Simulation summary

## YIrH6 (R-3m)
PET-OMat-S (machine-learned potential) results
E_form: -0.46 eV/atom

## rhombohedral Al4C3, sheared by +2.25% between the [0001] and [11-20] axes
SevenNet-l3i5+D3(BJ) (machine-learned potential) results
strain energy per atom: 1.829 meV atom⁻¹
shear component of the stress tensor: 2.285 GPa

## C18H10Cl2As2 (P21/c)
HSE06+D3 results
average electron effective mass: 2.44 m₀

## BaLaNiSbO6 (Cm), at 4 GPa
PET-OMat-S (machine-learned potential) results
mean atomic volume: 13.1 Å3/atom

## rhombohedral SrMg2Au2Al2 (No. 166)
rMS-RPBEl results
mean atomic volume: 23.0 Å3/atom

## tetragonal Pt2Ni2CoRu3 (No. 107)
GGA-PBEsol results
E_form: 0.05 eV/atom

## monoclinic W5Te8 (No. 12), lattice parameters set to Cr5Te8 values
r²SCAN results
avg. NN distance rNN: 2.676 Å
W-site bond distance averaged over the first neighbor shell: 2.852 Å

## cubic ScPtAgAl (No. 216)
r2SCAN+D3(BJ)-ATM results
E_form: -0.81 eV/atom

## trigonal Ta5Nb (No. 164)
GGA-PBEsol results
mean atomic volume: 17.7 Å3/atom

## orthorhombic IrFeZn6 (No. 25)
r²SCAN results
remark: not the ground state
mean atomic volume: 13.5 Å3/atom

## SmCuGe (Cmcm)
GGA-PBEsol results
E_form: -0.57 eV/atom

## monoclinic FePtNi4 (No. 12)
EAM (force field) results
mean atomic volume: 11.3 Å3/atom

## trigonal Ba2Li6In (No. 164)
PET-OMat-S (machine-learned potential) results
lowest optical phonon frequency at Γ (imaginary shown as negative): 62.31 cm-1

## tetragonal Ba3ZnAs2O (No. 123)
GGA-PBEsol results
remark: without LO-TO splitting
highest-frequency Γ mode without LO–TO splitting: 347 cm-1

## BaPdO3 (P63/mmc)
GGA-PBEsol results
mean atomic volume: 14.6 Å3/atom

## monoclinic MnAg2 (No. 12)
r²SCAN results
mean bond length between the Ag site and its 12 nearest neighbours: 2.879 Å